Calculations on barium incorporated on the rubidium sublattice in Rb₂ZrBr₆ (I4/m, #87) (1/8 substitution) with optB88-vdW (remark: doubtful: it includes the strain energy of another functional's geometry) yield a substitution energy E_sub of -0.79 eV.